{"compound": "Pt6VNb", "space_group": "P4/mmm", "method": "r2SCAN+SOC", "net moment [μB/atom]": 0.27}
{"compound": "NbSnPtTe6", "space_group": "R3", "method": "optB88-vdW", "remark": "doubtful", "density of states within about 0.2 eV of the Fermi level [states/eV per atom]": 0.496}